Simulation summary

Crystal; Symmetry; Functional; Formation energy [eV/atom]
ScCu2Zn; Pm-3m; DFT (PBEsol); -0.21